Compound	Case	Theory	Remark	Activation energy Ea (reference: reactants adsorbed separately) [eV]
reaction of adsorbed BF with adsorbed H to form adsorbed HF and adsorbed B on rhodium (111)	-	optB88-vdW//rev-vdW-DF2	the same calculation in rev-vdW-DF2 missed its lab check	2.47
reaction CoCl* + H* → Co* + HCl* on Si-terminated CoSi2(111) precovered with 8.1 Cl per nm²	1.12 nm² cell	r²SCAN+rVV10//rev-vdW-DF2	the same calculation in rev-vdW-DF2 missed its lab check on clean surfaces' barriers; the layer rearranges into a higher form than its reference, and a lower one may exist; the surface itself rearranges; only an estimate, as no saddle converged	1.69
reaction Al(CH3)2Cl* + TaCl5* → Al(CH3)2Cl2* + TaCl4* on the Al-terminated Al3Ta(110) surface	-	rev-vdW-DF2	this method missed its lab check; further bonds break past the saddle	0.49
the reaction CH2C(O)CHC(CH)O* + O* → CH2C(O)CHC(C)O* + OH* on Ru(10-11)	-	optB88-vdW//rev-vdW-DF2	the same calculation in rev-vdW-DF2 missed its lab check	1.48
c-[CCHCHCH(O)CHCH]* + O* → c-[CCCHCH(O)CHCH]* + OH* on Mo(110)	-	rev-vdW-DF2	this method missed its lab check	1.41
step in which adsorbed Ir(CH3)(CO)3 and adsorbed H react to give adsorbed Ir(CO)3 and adsorbed CH4 on Al/Ir-terminated IrAl(110)	-	RPBE//rev-vdW-DF2	-	1.03
MoF6* + SiI3* → MoF5* + SiFI3* on tetragonal MoSi2(112) (Si termination)	-	RPBE//rev-vdW-DF2	only an estimate, as no saddle converged; further bonds break past the saddle	1.38
reaction SiBr* + H* → HBr* + Si* on Si-terminated C54-TiSi2(111)	-	r²SCAN+rVV10//rev-vdW-DF2	the same calculation in rev-vdW-DF2 missed its lab check; only an estimate, as no saddle converged	1.62
the reaction NH3* + O* → NH2* + OH* on Al/Rh-terminated RhAl(110)	-	optB88-vdW//rev-vdW-DF2	the same calculation in rev-vdW-DF2 missed its lab check	0.83
HI(ads) + O(ads) → OH(ads) + I(ads) on Si-terminated NbSi2(10-12)	-	rev-vdW-DF2	this method missed its lab check; the surface itself rearranges	0.07
reaction TiCpCl3* + Al* → TiCpCl2* + AlCl* on Al-terminated Al3Ti(110)	-	RPBE//rev-vdW-DF2	a lower path, on which other bonds change too, may exist; a lower minimum lies just before the saddle	1.03
conversion of adsorbed CH2C(O)CCO and adsorbed oxygen into adsorbed CHC(O)CCO and adsorbed OH on Ir(211)	-	RPBE//rev-vdW-DF2	-	2.07